Simulation summary

When an isolated sheet of SnPbSeTe is calculated with rev-vdW-DF2, the average nearest-neighbor distance is 2.884 Å, the distance between the outermost atomic planes is 9.103 Å, the unit-cell edge length a is 4.471 Å, the lattice constant b is 4.526 Å and the average Pb-site bond length (3 nearest neighbors) is 3.027 Å. We ran r2SCAN+D3(BJ) on ordered WSnS$_{2.5}$Te$_{1.5}$ (space group P3m1) (+1% (0001) biaxial strain, out-of-plane dimension fixed) and found that its average nearest-neighbor distance is 2.696 Å, its smallest first-neighbour distance of tellurium is 2.717 Å and its maximum distance from Te to its first-shell neighbors is 3.874 Å. When Mg$_3$As$_2$ (space group P$\bar{3}$m1) (fixed Mg$_3$Sb$_2$ cell) is calculated with PBEsol, the average nearest-neighbor distance is 2.838 Å and the average As-site bond length (7 nearest neighbors) is 2.944 Å. When an isolated sheet of CoCrCl$_6$ (+4% uniaxial strain along the shortest lattice vector, other dimensions fixed) is calculated with PBEsol, the average nearest-neighbor distance is 2.249 Å, the distance between the outermost atomic planes is 2.563 Å, the smallest first-neighbour distance of chlorine is 2.233 Å and the maximum distance from Cl to its first-shell neighbors is 2.338 Å. We ran PBE on Li2TaNbO6 (space group C2) (+1.5% biaxial strain in the (001) plane, other dimensions held) and found that its average nearest-neighbor distance is 1.982 Å, its smallest first-neighbour distance of tantalum is 1.971 Å and its maximum distance from Ta to its first-shell neighbors is 2.078 Å. We ran r2SCAN on ScTaO$_4$ (space group I4$_1$/a) (under +1.12% shear between [110] and [001]) and found that its average nearest-neighbor distance is 1.941 Å, its smallest first-neighbour distance of oxygen is 1.896 Å and its maximum distance from O to its first-shell neighbors is 1.898 Å. When CoNiSi$_4$ (space group P4/mmm) (uniaxial strain ∥ [001]: +2%, transverse dimensions constant) is calculated with PBE, the average nearest-neighbor distance is 2.336 Å, the smallest first-neighbour distance of silicon is 2.331 Å and the maximum distance from Si to its first-shell neighbors is 2.800 Å. When Al$_3$SbAs$_2$ (space group P3m1) (-4.5% (0001) biaxial strain, out-of-plane dimension fixed) is calculated with PBE, the average nearest-neighbor distance is 2.456 Å, the smallest first-neighbour distance of arsenic is 2.434 Å and the maximum distance from As to its first-shell neighbors is 2.443 Å. We ran PBE on AgCuCl2 (space group P3m1) (+3.6% biaxial strain in the (0001) plane, other dimensions held) and found that its average nearest-neighbor distance is 2.450 Å, its smallest first-neighbour distance of silver is 2.624 Å and its maximum distance from Ag to its first-shell neighbors is 2.658 Å. When Na$_9$Sn$_4$ (space group Cmcm) (under +1.5% shear between [010] and [001]) is calculated with PBE, the average nearest-neighbor distance is 3.158 Å, the smallest first-neighbour distance of tin is 2.847 Å and the maximum distance from Sn to its first-shell neighbors is 3.382 Å. We ran LDA on an isolated sheet of BiInSe$_3$ and found that its average nearest-neighbor distance is 2.740 Å, its distance between the outermost atomic planes is 6.738 Å, its unit-cell edge length a is 3.992 Å, its lattice constant b is 6.932 Å and its mean first-shell distance at the Se site is 2.846 Å. We ran PBE on WVSi$_2$ (space group Pmc2$_1$) (fixed WTiSi$_2$ cell) and found that its average nearest-neighbor distance is 2.514 Å and its average V-site bond length (7 nearest neighbors) is 2.587 Å.